formula  system  theory  remark  result
the reaction Al(iPr-amd)* → Al* + iPr-amd* on Al-terminated NiAl(100)  iPr-amd: N,N'-diisopropylacetamidinate  optB88-vdW//rev-vdW-DF2  this method puts whole depositions too far uphill  reaction energy with each species adsorbed separately -0.67 eV
densified non-crystalline SiO₂  reaction Si-O + H2 → Si-H + H-O of one molecule with one Si-O bond, for one representative 1.61 Å Si–O bond, attacked Si coordinated by 4 O, leaving O by 2 Si, Si–O–Si angle 142°  r2SCAN on r2SCAN+rVV10 geometries  the same calculation in r2SCAN+rVV10 missed its lab check on reaction energies; the glass is a bond-switching model  energy change on reaction, starting from the free gas and the gas-free glass (negative when favoured) 1.86 eV
reaction SiH₂Cl₂* → SiHCl₂* + H* on Si-terminated CoSi₂(111) precovered with 1.3 iPr-amd per nm²  1.49 nm² cell, iPr-amd: N,N'-diisopropylacetamidinate  r2SCAN+rVV10//rev-vdW-DF2  not checked against measurements  reaction energy with each species adsorbed separately -1.52 eV
unpassivated Rh(111) surface  reaction SiMe3(NMe2) → SiMe3* + NMe2* (dissociative adsorption), A = 0.99 nm² per surface cell  rev-vdW-DF2//r2SCAN+rVV10  not checked against measurements; its electronic state is in doubt; r2SCAN+rVV10's magnetism here may be an artefact  reaction energy relative to the separated reactants, product at the best site found -1.56 eV
H₂O* + I* -> HI* + OH* step on the Al-terminated Ni₂Al₃(101̄1) slab  -  RPBE//rev-vdW-DF2  not checked against measurements  reaction energy with each species adsorbed separately 0.74 eV
*AlH₃Cl → *AlH₃ + *Cl on the Al/Ru-terminated RuAl(110) facet  -  rev-vdW-DF2  this method puts whole depositions too far uphill  reaction energy with each species adsorbed separately -0.35 eV
CH₃OH* → CH₂OH* + H* on Ir(211) at a MeCp precoverage of 1.6 nm⁻²  in-plane cell area 1.82 nm²  r2SCAN+rVV10//rev-vdW-DF2  not checked against measurements  reaction energy with each species adsorbed separately -0.83 eV
Al(CH₃)₃I* → Al(CH₃)₃* + I* over the clean Al-terminated D023-ZrAl₃(110) surface  -  r2SCAN+rVV10//rev-vdW-DF2  this method puts whole depositions too far uphill; an adsorbate has partly split  reaction energy with each species adsorbed separately -0.88 eV